Computed values

According to r²SCAN+rVV10, a C atom (bonded to 3 H and In; C-In 2.11 Å) of intact adsorbed InMe3 on AlN (0001) face with adsorbed fluorine (F/top-layer Al atomic ratio = 0.75) (surface coverage 1.00 nm⁻²) (remark: the slab has an unscreened polarization field; partly dissociated, with a bond stretched by over 18%; at best metastable, as a reacted form is lower; a bond of the surface opens) has a bond length C-H of 1.09 Å and a height above the adsorbate-free surface's top heavy atom of 3.2 Å.
According to r²SCAN+rVV10, a C atom (in C3H9Si; bonded to 3 H and Si; C-Si 1.85 Å; one of 2 alike) of reacted SiMe3Cl (split into C3H9Si (on O) and Cl (on Hf)) on bare non-crystalline HfO₂ (surface coverage 0.84 nm⁻²) (remark: one small patch, and a learned potential made the glass; other products may be lower) has a bond length C-H of 1.09 Å and a height above the adsorbate-free surface's top heavy atom of 1.3 Å.
At the r²SCAN+rVV10 level, a C atom (in C5H9N2, which has no bond to the surface; bonded to H and 2 N) of reacted 1,3-dimethylimidazol-2-ylidene (turned into C5H9N2 (with H from the slab, with no bond to the surface)) on OSiMe3- and OH-terminated amorphous SiO₂ (2.1 and 2.1 per nm², respectively) (surface coverage 0.69 nm⁻²) (remark: one small patch, and a learned potential made the glass; the surface is metastable, as it has a lower form; other products may be lower) shows a bond length C-H of 1.10 Å, a bond length C-N of 1.33 Å and a height above the adsorbate-free surface's top heavy atom of -1.6 Å.
At the r²SCAN+rVV10 level, a C atom (bonded to 3 H and In; one of 3 alike) of intact adsorbed InMe3 on CoSi₂(111) (bare, Si-Co-Si termination) (surface coverage 0.91 nm⁻²) (remark: at best metastable, as a reacted form is lower) shows a bond length C-H of 1.09 Å, a bond length C-In of 2.21 Å and a height above the adsorbate-free surface's top heavy atom of 3.0 Å.
According to r²SCAN+rVV10, a C atom (bonded to H, 2 C and Hf; one of 5 alike) of intact adsorbed HfCp(NMe2)3 on pristine GaAs(110) (surface coverage 0.74 nm⁻²) has a bond length C-H of 1.08 Å, a bond length C-C of 1.42 Å, a bond length C-Hf of 2.50 Å and a height above the adsorbate-free surface's top heavy atom of 3.2 Å.